First-principles data

## Tl4ThTe4(001) surface (#12)
r²SCAN results
γ_surf: 0.08 J m-2